Simulation summary

a collision-limit estimate on ωB97M-V//PBE0-D3(BJ) gives the gas-phase reaction SnCp2 → SnCp + Cp (remark: not checked against measurements) a log10 of an upper bound on the high-pressure rate constant in s⁻¹ (200 °C) of -10.1, a log10 of an upper bound on the high-pressure rate constant in s⁻¹ (300 °C) of -4.9 and a log10 of an upper bound on the high-pressure rate constant in s⁻¹ (400 °C) of -1.3.
a collision-limit estimate on r2SCAN-D4//PBE0-D3(BJ) predicts that the gas-phase reaction MgCp(SiMe3) → MgCp + SiMe3 (remark: not checked against measurements) has a log10 of an upper bound on the high-pressure rate constant in s⁻¹ (300 °C) of -1.9 and a log10 of an upper bound on the high-pressure rate constant in s⁻¹ (400 °C) of 1.1.
a collision-limit estimate on r2SCAN-D4//PBE0-D3(BJ) gives the gas-phase reaction LaCp2(NHMe) → LaCp2 + NHMe (remark: not checked against measurements) a log10 of an upper bound on the high-pressure rate constant in s⁻¹ (200 °C) of -18.1, a log10 of an upper bound on the high-pressure rate constant in s⁻¹ (300 °C) of -11.5 and a log10 of an upper bound on the high-pressure rate constant in s⁻¹ (400 °C) of -6.9.
a collision-limit estimate on CCSD(T)//PBE0-D3(BJ) gives the gas-phase reaction VBr4 → VBr3 + Br (remark: not checked against measurements; the program warned about an electronic state) a log10 of an upper bound on the high-pressure rate constant in s⁻¹ (200 °C) of -9.6, a log10 of an upper bound on the high-pressure rate constant in s⁻¹ (300 °C) of -4.9 and a log10 of an upper bound on the high-pressure rate constant in s⁻¹ (400 °C) of -1.6.
a collision-limit estimate on CCSD(T)//PBE0-D3(BJ) predicts that the gas-phase reaction Pb(NMe2)3 → Pb(NMe2)2 + NMe2 (remark: not checked against measurements; the program warned about an electronic state; at the collision or kT/h limit) has a log10 of an upper bound on the high-pressure rate constant in s⁻¹ (300 °C) of 13.1.
a collision-limit estimate on r2SCAN-D4//PBE0-D3(BJ) gives the gas-phase reaction InMe2(OtBu) → InMe(OtBu) + Me (remark: not checked against measurements) a log10 of an upper bound on the high-pressure rate constant in s⁻¹ (300 °C) of -2.3 and a log10 of an upper bound on the high-pressure rate constant in s⁻¹ (400 °C) of 0.7.
a collision-limit estimate on PBE0-D3(BJ) gives the gas-phase reaction Ru(C5Me5)2 → Ru(C5Me5) + C5Me5 (remark: not checked against measurements) a log10 of an upper bound on the high-pressure rate constant in s⁻¹ (200 °C) of -41.8, a log10 of an upper bound on the high-pressure rate constant in s⁻¹ (300 °C) of -30.8 and a log10 of an upper bound on the high-pressure rate constant in s⁻¹ (400 °C) of -23.0.
a collision-limit estimate on ωB97M-V//PBE0-D3(BJ) predicts that the gas-phase reaction HfCpF3 → HfCpF2 + F (remark: not checked against measurements) has a log10 of an upper bound on the high-pressure rate constant in s⁻¹ (200 °C) of -54.4, a log10 of an upper bound on the high-pressure rate constant in s⁻¹ (300 °C) of -41.9 and a log10 of an upper bound on the high-pressure rate constant in s⁻¹ (400 °C) of -33.2.